Simulation summary

monoclinic Sn2InSbSe5 (P2_1, No. 4), Bi_{Sn} (2-fold site), 1 out of 8 | DFT-HSE06 | calculated widest gap in the density of states around EF: 0.830 eV | calculated energy of the lowest unoccupied state relative to the highest occupied state: 0.000 eV
monoclinic zinc diarsenide (P2_1/c, No. 14), Mn_{Zn} (site 1 of 2), 1 out of 8 | HISS | calculated widest gap in the density of states around EF: 0.890 eV | calculated energy of the lowest unoccupied state relative to the highest occupied state: 0.890 eV | total spin magnetic moment of the cell: 5 μ_B | highest spin magnetic moment among all atomic sites: 4.433 μ_B [measured: undoped ZnAs2 (P21/c): band gap = 0.92 eV]